Computed values

At the RPBE//rev-vdW-DF2 level, the reaction MoHCp(CO)3* → MoH(cyclo[CCHCHCHCH])(CO)3* + H* on Mo(110) precovered with 11.4 O per nm² (1.75 nm² cell) (remark: the layer has a lower arrangement that the search missed; the barrier may be far too high, as the path may not begin at the reactant's lowest pose) shows an energy of the transition state relative to the gas-phase reactant of 2.18 eV.